Calculated properties

## V₄WRu, slab model of the (110) surface, about 8 Å thick, with Os for the outermost Ru
LDA results
electronic density of states near the Fermi level (within about 0.2 eV): 0.982 states/eV per atom

## orthorhombic La₂NiSn₄ (Amm2, No. 38), (110)-oriented surface, 8.0 Å film
HSE06 results
electronic density of states near the Fermi level (within about 0.2 eV): 0.480 states/eV per atom

## SnSiTe3 (P-31m), sheet, 2 layers
rVV10 results
electronic density of states near the Fermi level (within about 0.2 eV): 0.426 states/eV per atom

## tetragonal NbRh (P4/mmm, No. 123), (101)-oriented surface, 11.4 Å film
TM results
remark: doubtful: the cells may differ in a second way, such as a distortion that only some of them made, so their differences needn't come from the stated change
electronic density of states near the Fermi level (within about 0.2 eV): 0.706 states/eV per atom